- In$_2$GaN$_3$ (space group P$\bar{3}$m1, #164), with the lattice vectors of Sc$_2$GaN$_3$: DFT (r2SCAN) electron band mass 0.26 m_0
- zinc-blende AlP (space group F$\bar{4}$3m, #216): DFT-PBEsol electron band mass 0.32 m_0
- 2H-SnS$_2$ (space group P$\bar{3}$m1, #164), biaxially strained by +1% in the (0001) plane: PBE+D3(BJ) electron band mass 0.38 m_0
- Li3Sb (space group Fm-3m), +3.6% shear strain between [001] and [110]: GLLB-SC (remark: doubtful: differences from other cells or methods may come from unequal k-meshes, smearings or other settings) electron band mass 0.36 m_0
- cubic elpasolite Cs$_2$NaYF$_6$: DFT (LDA) electron band mass 0.60 m_0
- CsAu (space group Pm$\bar{3}$m, #221): PBE+D3(BJ) electron band mass 0.24 m_0
- CuAu-ordered Ga2PAs (space group P-4m2): DFT-PBEsol electron band mass 0.07 m_0
- Cs$_3$KH$_4$ (space group Pm$\bar{3}$m, #221): DFT-PBEsol electron band mass 0.51 m_0
- InI (space group Cmcm, #63): GLLB-SC electron band mass 0.22 m_0
- cubic BAs (space group F-43m), +2.4% biaxial strain in the (001) plane, other dimensions held: DFT-PBEsol electron band mass 0.30 m_0
- SnGeO$_4$ (space group Cmmm, #65): DFT-PBE electron band mass 0.19 m_0
- InBr (space group Cmcm, #63): DFT (LDA) electron band mass 0.20 m_0